First-principles data

We ran r2SCAN meta-GGA on aluminum at the Σ11 [1-10](113) symmetrical tilt grain boundary in body-centered cubic molybdenum (substituting for Mo, 1.01 solute atoms per nm²) and found that its shortest Al-Mo distance is 2.54 Å, its Bader charge of the Al solute is 1.25 e and its expansion normal to the boundary, relative to the clean one is -0.01 Å.